compound & space group & system & functional & remark & result \\
\hline
Se2 W1 & P6$_3$/mmc, no. 194 & 2H polytype, in shear on (10-10) along [-12-10], other stresses relaxed & HSE06 on r2SCAN+rVV10 geometries & on a coarse k-mesh that may miss the band edges & E$_g$ at the r2SCAN+rVV10 peak stress 1.28 eV \\
silicon-doped Zn$_2$SnO$_4$ (P$_{4122}$) (Si on 3.12% of Zn sites, 7.7 × 10²⁰ Si atoms per cm³) & - & periodic array of neutral dopants, site beside 4 O, at the undoped r2SCAN lattice, site symmetry 2 & r²SCAN & not checked against measurements; another form is close in energy, and other methods may prefer it & relative c-axis expansion expected on cell optimization 0.160 %; linear strain transverse to c on releasing the cell constraint 0.127 %; fractional lattice constant change divided by dopant number density 1.79 Å³; calculated E$_g$(strained) − E$_g$(unstrained) for the dopant-induced lattice strain alone -0.018 eV \\
the gas-phase ligand exchange Cu(P(CH3)3)(acac) + Al(CH3)3 → Cu(P(CH3)3)(CH3) + Al(acac)(CH3)2 & - & acac: acetylacetonate & PW6B95-D3(BJ)//ωB97X-D3(BJ) & not checked against measurements & 298 K reaction enthalpy -115.8 kJ mol⁻¹ \\
hydroxylated α-Al2O3(0001), with 15.3 bridging OH per nm² & - & reaction O-H* + Al(acac)3 → O-Al(acac)2* + Hacac (first ligand exchange), 1.37 nm² cell & HSE06-D3(BJ)//r2SCAN+rVV10 & not checked against measurements & reaction energy from separated reactants to separated products at the most favorable site found -0.48 eV \\
tetragonal (P42/nmc) HfO2 with Er on 6.25% of the cation sites and compensating vacancies on 1.56% of the O sites & - & clamped to the polar phase's (001) plane at 0% biaxial strain, in its own lowest orientation, one quasi-random Hf30Er2O63 cell & HSE06 on r2SCAN+rVV10 geometries & not checked against measurements; the tetragonal cell is distorted, and is tetragonal only on average; 4f levels left out & calculated band-gap energy (counting any defect levels) 6.11 eV \\
CuAl$_2$ (θ phase) (211) twin boundary with Ni on Al sites & - & one solute atom per 0.74 nm² & RPBE & not checked against measurements & E$_{seg}$ at the most stable segregation site, relative to a substitutional site in bulk CuAl$_2$ (negative if bound) -0.71 eV \\
m-Hf$_{0.5}$Zr$_{0.5}$O$_2$ (010) slab in vacuum (P21/c, 6 cation layers) & - & Hf and Zr in alternate planes, at +3% biaxial strain, bare & one-shot HSE06 on r2SCAN+rVV10 orbitals and geometries & this method missed its lab check; the k-mesh can miss a band edge & bulk-referenced ionization potential (average of the two surfaces) 8.89 eV \\
reaction Rh(acac)(cod)(g) → Rh(s) + 11/2 C2H2(g) + 2 CO(g) + 4 H2(g) & - & acac: acetylacetonate, cod: 1,5-cyclooctadiene & optB88-vdW//rev-vdW-DF2 & this method missed its lab check, putting depositions too far uphill & electronic energy change of the reaction, ΔE 16.29 eV; thermodynamic driving force as ΔG of reaction at 200 °C, each gas at 1 bar 6.98 eV; thermodynamic driving force as ΔG of reaction at 300 °C, each gas at 1 bar 5.36 eV; thermodynamic driving force as ΔG of reaction at 400 °C, each gas at 1 bar 3.72 eV \\
a-GaZnO (Ga:Zn = 2:1) & - & Ga atom (neighbours O at 1.87, 1.91, 1.98 and 2.00 Å; H at 1.68 Å; nearest metal Ga at 2.88 Å; 1.68 Å from the defect) at an O vacancy holding one H (charge +1; as H on metal; the missing O was bonded to 2 Ga and 1 Zn; nearest metals Ga at 1.7 Å, Zn at 1.8 Å, Ga at 3.0 Å, Zn at 3.3 Å and Ga at 3.5 Å) & HSE06 ΔSCF on r2SCAN geometries & not checked against measurements; a learned potential made the glass; without the cell's charged background, about 0.2 eV higher per unit of positive charge & ΔE$_B$(Ga 2p) with respect to the pristine-film Ga average 0.09 eV \\
cubic Y2O3 & Ia-3 & Ag migration by the interstitial mechanism, path: the lowest for long-range travel, charge +1 & HSE06 & not checked against measurements & activation barrier for hopping 0.54 eV \\
bare Al(111) slab & - & Cl atom (in Cl4W; bonded to W; one of 2 alike) of the adsorbed product of the step WCl5 → WCl4* + Cl*, coverage 0.91 per nm² & r2SCAN on r2SCAN+rVV10 geometries & the product may have lower forms & ground-state QTAIM charge of Cl -0.61 e; Bader atomic charge q(Cl) in the core-hole final state, hole charge counted -0.03 e; gain in QTAIM electron population of the adsorbate due to the core hole (exaggerates the charge transfer) 0.66 \\
bilayer GaS (parallel orientation) at sliding coordinate 0.5 (0 = AbbA BccB, 1 = AbbA CaaC) & - & under a vertical pressure of 8 GPa, sites lettered from the bottom, anions in capitals & HSE06-D3(BJ) on r2SCAN+rVV10 geometries & not checked against measurements; sensitive to the layer spacing, which this method didn't relax & ΔE/ΔH relative to the AbbA BccB stacking 78.30 meV per unit cell \\
Pb_1 on Ni(111) & - & - & r2SCAN+rVV10 & this method missed its lab check on barriers & hopping barrier along the easiest diffusion direction 0.056 eV \\
a-InGaO (In:Ga = 2:1) & - & O atom (bonded to 4 In at 2.08 to 2.33 Å), defect-free, quenched sample 8 & HSE06 on r2SCAN geometries & such values missed their lab check; a learned potential made the glass & ¹⁷O quadrupolar coupling constant C_Q 3.30 MHz \\
MgAl2O4 & Fd-3m & cleavage on the (100) plane, spinel structure, cut between atomic planes 0.90 Å apart, with O outermost on one side and Mg on the other & r²SCAN & not checked against measurements & theoretical cohesive strength for rigid-block separation 33.1 GPa; crack opening at the maximum of the traction–separation curve 0.45 Å \\
amorphous In-Ga-Zn-O (In:Ga:Zn = 3:1:2) & - & In atom (neighbours O at 2.08, 2.08, 2.09, 2.21 and 2.25 Å; nearest metal In at 3.18 Å; 4.88 Å from the defect) at an O vacancy with one H 2.2 Å away (charge 0; as H on metal; the missing O was bonded to 2 In and 1 Ga; the metals nearest to the vacant site are Ga at 1.7 Å, In at 2.0 Å, In at 2.4 Å, Ga at 3.4 Å and Zn at 3.5 Å) & LAK on r2SCAN geometries & a learned potential made the glass; this form is never the stable one in HSE06 & s-channel spin population in the atom's projector augmented-wave sphere 0.004 electrons; α minus β p-electron population in the atom's PAW sphere 0.004 electrons; net spin of d character in the atom's projector augmented-wave sphere 0.001 electrons \\
fourth transition state in the aqueous cleavage of the Si-N bond of Si(CH3)(NH2)2-NHSiH3 (a cluster model of SiCN) by two HF & - & 3 further explicit waters, etchant at 1 mol/L, its parts already together, associative path; at this point: H transfer & ωB97M-V/SMD//B3LYP-D4 & - & Wiberg bond order between the central Si and the leaving N 0.51; charge of the central Si in Knizia's intrinsic atomic orbital scheme 1.74 e; IAO charge on the leaving N -1.04 e \\
dissociation of adsorbed HCN into adsorbed CH and N on Al/Co-terminated CoAl(110) with 14.3 preadsorbed Al atoms per nm² & - & 0.91 nm² cell & optB88-vdW//rev-vdW-DF2 & the same calculation in rev-vdW-DF2 missed its lab check on clean surfaces' barriers; the surface itself rearranges & activation energy of the reverse reaction from the separately adsorbed products 2.66 eV \\
Ga1 In1 O4 Zn1 & P2/m, no. 10 & Li–Li defect pair (LiZn–LiZn), Ga and Zn ordered in rows, charge -1, spin 1/2, about Cs symmetry, nucleus: O with 1 Ga at 1.89 Å and 2 Li at 2.01 Å, with the most spin & HSE06 & - & net p-electron spin within the atom's projector augmented-wave sphere 0.694 electrons \\
baddeleyite-type HfO$_2$ & - & S–Ta defect pair (SO–TaHf), charge 0, spin 1/2, on the O site with 3 Hf at a mean 2.08 Å, about C1 symmetry, nucleus: S with 1 Ta at 2.32 Å, 2 Hf at 2.38 to 2.53 Å and 1 O at 2.66 Å, part of the defect, 2.32 Å from the atom with the most spin & DD-PBE0 on HSE06 geometries & the sign means little, as η is near 1 & ³³S quadrupolar coupling constant C$_Q$ -6.70 MHz \\
a single Ti adatom at a B step (with a triangular microfacet) of Ru(0001) & - & - & RPBE & the same calculation in r2SCAN+rVV10 missed its lab check on barriers & terrace hopping barrier, upper terrace 0.354 eV; activation energy for adatom hopping along the foot of the step 0.202 eV; downhill hopping barrier across the step, from the upper edge 0.751 eV; ES barrier for descent by hopping, E$_{saddle}$(step) − E$_{saddle}$(terrace) 0.586 eV; interlayer diffusion barrier by the exchange (push-out) mechanism, from the upper step edge 0.565 eV; Ehrlich–Schwoebel barrier for exchange (step-descent saddle energy minus terrace saddle energy) 0.400 eV \\
bixbyite In$_2$O$_3$ & - & Si–O defect pair ($\mathrm{Si_{In}}$–$\mathrm{O_{i}}$), charge -1, C1 symmetry, local vibrational mode: the 3rd highest of 6 found about its light atoms, mainly a stretch of O-Si & PBEsol at r2SCAN's lattice & its lab check passed, but had no case like this; further local modes may be missing & wave number within the harmonic approximation 850 cm^-1 \\
fivefold site of ScF$_3$(100) & - & ligand transfer F* + GaCl3 → Cl* + GaFCl2, which hands Cl to a top Sc atom (originally bonded to 5 F), 1.62 nm² cell & RPBE//r2SCAN+rVV10 & not checked against measurements & lowest bound-state energy found, referenced to the separated reactants -0.53 eV; ΔE$_{reaction}$, most strongly bound state found to noninteracting products 1.19 eV \\
rutile GeO$_2$ & P4$_2$/mnm, no. 136 & vanadium incorporated on the Ge sublattice, charge 0, spin 1/2, about D2h symmetry, nucleus: Ge with 6 O at 1.88 to 1.91 Å, 3.43 Å from the atom with the most spin, mean of 4 alike & PBEsol on HSE06 geometries & - & germanium-73 quadrupole coupling constant (QCC) 14.8 MHz; spin density integrated over the atom's Voronoi cell 0.004 electrons \\